Computed values

At the one-shot HSE06 on r²SCAN+rVV10 orbitals and geometries level, a free-standing Hf$_{0.5}$Zr$_{0.5}$O$_{2}$ slab (parent phase: polar orthorhombic Pca21, orientation: (111), cation layers: 5) (polar axis c, Hf and Zr in alternate planes, with 1 × (O replaced by N on the positive face and H⁺ added on the negative face) per 45 Å² cell) (remark: not checked against measurements; sensitive to the arrangement of H; the k-mesh can miss a band edge) shows an ionization energy at the positive polar face of 7.25 eV, an ionisation energy at the polarisation's negative face of 6.54 eV, a χ (P⁺ surface) of 2.13 eV, an E$_{ea}$ (negatively polarised face) of 1.41 eV and a calculated E$_{g}$ (counting any surface states) of 5.13 eV.

At the r²SCAN level, 4H-SiC (P63mc) with a substitutional Ga concentration of 1.3×10²¹/cm³ (2.78% of Si lattice sites) (periodic array of neutral dopants, site beside 4 C (hexagonal), at the undoped r2SCAN lattice, site symmetry 3m) (remark: the same calculation in HSE06 missed its lab check; another form is close in energy, and other methods may prefer it) shows a spin-orbit correction to the optical mass of the rigid-band host at equal hole concentration of 0.0 %.

At the RPBE ΔSCF on r²SCAN+rVV10 geometries level, a Ru atom (bonded to 6 C, and to N of the surface) of intact adsorbed (benzene)(1,3-cyclohexadiene)ruthenium on bare TiN(100) surface (θ = 0.86 nm⁻²) (remark: not checked against measurements; partly dissociated, with a bond stretched by over 18%; less sure for a transition metal in a compound) shows a core-level Ru 3d5/2 binding-energy shift (relative to Ru bonded to 10 C in gaseous Ru(C6H6)(chd), after adding the adsorbate-free surface's work function) of -2.68 eV.

According to HSE06 ΔSCF on r²SCAN geometries, Cl on O's site next to a vacancy of Zr in monoclinic ZrO2 in P21/c (charge -3, on the O site with 3 Zr at 2.05 to 2.16 Å, atom: Cl with 2 Zr at 2.50 to 2.59 Å and 9 O at 2.74 to 3.15 Å, part of the defect) (remark: such values missed their lab check, which had only other elements) has a Cl 2p binding energy minus that of chlorine substituting for oxygen in charge state +1 of -1.81 eV.